compound  case  functional  remark  Co–As nearest-neighbour bond length for charge -1 [Å]  displacement of Co from the lattice site in charge state -1 [Å]
luzonite-type AlGa3As4  Co atom occupying an Al lattice site (Co_Al), alloy with ordered site occupancies  HSE  this charge state isn't settled  2.42  0.00